{"compound": "Cs2CAs2", "space_group": "I4/mmm", "method": "DFT (PBEsol)", "CBM effective mass [m0]": 0.85}
{"compound": "BaPbZn2O2S2", "space_group": "P3m1, No. 156", "method": "rev-vdW-DF2", "CBM effective mass [m0]": 0.27}
{"compound": "Lu2AlNbO7", "space_group": "Cm, No. 8", "method": "r2SCAN meta-GGA", "remark": "doubtful", "CBM effective mass [m0]": 2.74}
{"compound": "ZrSnSe2S2", "space_group": "P-4, No. 81", "system": "at 1.5 GPa", "method": "DFT (PBEsol)", "CBM effective mass [m0]": 0.58}
{"compound": "MgHg2Zn3Te6", "space_group": "P3m1, No. 156", "system": "-2.4% biaxial strain in the (10-10) plane", "method": "HSE06 hybrid DFT", "CBM effective mass [m0]": 0.09}
{"compound": "ordered Mg0.125Zn0.875S", "space_group": "I-42m, No. 121", "method": "DFT (PBEsol)", "CBM effective mass [m0]": 0.18}
{"compound": "HgPb4S5", "space_group": "R-3m, No. 166", "method": "r2SCAN meta-GGA", "remark": "doubtful", "CBM effective mass [m0]": 0.25}
{"compound": "BaPbHf2O6", "space_group": "Pmm2, No. 25", "system": "+2.25% shear strain between [001] and [010]", "method": "r2SCAN meta-GGA", "CBM effective mass [m0]": 0.93}